First-principles data

With r²SCAN, we obtain for B6Cr9Fe in I4/m a magnetic moment of 0.0 μB per atom.